{"formula": "GaAsO3", "sg": "P6322, #182", "xc": "HSE06", "calculated bandgap [eV]": 4.93}
{"formula": "Zr3Cd", "sg": "I4/mmm", "xc": "r2SCAN", "bulk elastic modulus [GPa]": 95}